Simulation summary

## reaction Ru(C6H6)(tmm)* → Ru(CH2C(CH)CH2)(C6H6)* + H* on Ru(0001) precovered with 12.6 O per nm², 1.59 nm² cell, tmm: trimethylenemethane
harmonic transition-state theory on RPBE//rev-vdW-DF2 results
remark: the barrier may be too low, as DFT didn't follow the whole path
log10 of the backward rate constant in site⁻¹ s⁻¹ at 300 °C and unit coverages: 13.1

## reaction Cu(cyclo[CCHCHCHCH])* → Cu* + cyclo[CCHCHCHCH]* on Al-terminated θ-CuAl2(001)
harmonic transition-state theory on RPBE//rev-vdW-DF2 results
remark: the surface itself rearranges; the saddle has no imaginary mode on a rigid slab
log10 of the backward rate constant in site⁻¹ s⁻¹ at 300 °C and unit coverages: 10.6

## elementary step CoCl$_{2}$* + SiCl$_{3}$* → CoCl* + SiCl$_{4}$* on Co/Si-terminated CoSi(100)
harmonic transition-state theory on RPBE//rev-vdW-DF2 results
remark: a lower minimum than the products' lies just after the saddle
log10 of the backward rate constant in site⁻¹ s⁻¹ at 300 °C and unit coverages: 12.1

## RhCl(PF3)2* dissociation to Rh(PF3)2* + Cl* at the (211) surface of rhodium
harmonic transition-state theory on RPBE//rev-vdW-DF2 results
remark: it probably has a faster way to split
log10 of the backward rate constant in site⁻¹ s⁻¹ at 300 °C and unit coverages: 5.0
log10 γ at 300 °C, γ = reaction probability per gas-surface collision: 0.0

## the reaction AlH2(N(CH3)3)* → AlH(N(CH3)3)* + H* on Ir(111)
harmonic transition-state theory on RPBE//rev-vdW-DF2 results
remark: a bond is so stretched that an adsorbate may be little more than its pieces
log10 of the backward rate constant in site⁻¹ s⁻¹ at 300 °C and unit coverages: 11.9

## *SiCl$_{3}$CH$_{3}$ → *CH$_{3}$ + *SiCl$_{3}$ on the Si-terminated (112) facet of tetragonal-phase MoSi$_{2}$
harmonic transition-state theory on RPBE//rev-vdW-DF2 results
remark: a lower path, on which other bonds change too, may exist
log10 of the backward rate constant in site⁻¹ s⁻¹ at 300 °C and unit coverages: -13.4
log10 γ at 300 °C, γ = reaction probability per gas-surface collision: -23.3

## the reaction SiH2Br* → SiHBr* + H* on Si-terminated TaSi2(10-12)
harmonic transition-state theory on RPBE//rev-vdW-DF2 results
remark: the surface itself rearranges; further bonds break past the saddle
log10 of the backward rate constant in site⁻¹ s⁻¹ at 300 °C and unit coverages: 10.4

## reaction SiH3SiH* → SiH3* + SiH* on Si/Ti-terminated C54-TiSi2(131) (axes a < b < c)
harmonic transition-state theory on RPBE//rev-vdW-DF2 results
log10 of the backward rate constant in site⁻¹ s⁻¹ at 300 °C and unit coverages: 6.1